diamond (C), substitutional In dopant, charge 0, spin 1/2, about C3v symmetry, nucleus: C with 3 C at 1.49 Å and 1 In at 1.95 Å, with the most spin | DD-PBE0 on HSE06 geometries | isotropic ¹³C hyperfine coupling a 53.0 MHz | axial ¹³C hyperfine coupling b (A∥ = a + 2b) 51.1 MHz | net spin on the atom (in its Voronoi cell) 0.413 electrons
4H-SiC, Be–Mg complex (Be_Si–Mg_Si), 4H polytype, charge 0, spin 1, on the hexagonal site of Si and the hexagonal site of Si, about C1 symmetry, nucleus: C with 1 Be at 1.79 Å, 2 Si at 1.85 to 1.86 Å and 1 Mg at 2.14 Å, 3.58 Å from the atom with the most spin | r2SCAN on HSE06 geometries (remark: may be spin-contaminated; in a test radical the isotropic part was over 25% off the all-electron value) | isotropic ¹³C hyperfine coupling a 20.2 MHz | axial ¹³C hyperfine coupling b (A∥ = a + 2b) 13.5 MHz
BN (space group F4̄3m), C–C complex (C_N–C_N), charge +1, spin 1/2, about C2v symmetry, nucleus: C with 3 B at 1.57 to 1.59 Å, part of the defect and with the most spin, mean of 2 alike | PBEsol on HSE06 geometries | isotropic ¹³C hyperfine coupling a 6.57 MHz | axial ¹³C hyperfine coupling b (A∥ = a + 2b) 12.4 MHz | net spin on the atom (in its Voronoi cell) 0.102 electrons
sapphire (Al₂O₃), C–C complex (C_O–C_O), charge -1, spin 1/2, about C1 symmetry, nucleus: C with 1 C at 1.59 Å and 3 Al at 1.94 to 1.99 Å, part of the defect and with the most spin | r2SCAN on HSE06 geometries (remark: in a test radical the isotropic part was over 25% off the all-electron value) | isotropic ¹³C hyperfine coupling a 92.4 MHz | axial ¹³C hyperfine coupling b (A∥ = a + 2b) 51.9 MHz